Computed values

AuNa (Pm3̄m) by PET-OMat-S (machine-learned potential) -> energy of mixing from Au and Na in the Im-3m structure -265.8 meV/atom